Computed values

## W(110), with half a layer of O in threefold hollows (2×1), surface W atom (bonded to 2 O and 10 W, and to Cl of the adsorbate; 1.1 Å below the adsorbate-free surface's top heavy atom) beside reacted SiMe3Cl (split into C3H9Si (on O) and Cl (on W)), coverage 0.88 per nm²
r2SCAN ΔSCF on r2SCAN+rVV10 geometries results
remark: its lab check passed, but had no case like this; other products may be lower
core-level W 4f7/2 binding energy (from the Fermi level, calibrated to one measured line): 31.86 eV
core-level W 4f7/2 binding-energy shift (relative to the substrate's own line): 0.47 eV
initial-state part of the W 4f7/2 shift (relative to the substrate's own line): 0.59 eV
final-state (screening) part of the W 4f7/2 shift (relative to the substrate's own line): -0.12 eV